Calculations on Ba2MgB2S6 (R-3m, no. 166) with HSE06 hybrid DFT yield a volume of 23 Å³/atom.